Simulation summary

When a surface Si atom (bonded to 3 Co, and to S of the adsorbate; 0.2 Å above the adsorbate-free surface's top heavy atom) beside adsorbed atomic S on uncovered (111) face of CoSi2 with a terminal silicon–cobalt–silicon trilayer (coverage 0.91 × 10¹⁴ cm⁻²) is calculated with r2SCAN+rVV10 (remark: a bond of the surface opens), the shortest bond length Si-Co is 2.26 Å, the longest bond length Si-Co is 2.42 Å and the bond length Si-S (to the adsorbate) is 2.35 Å.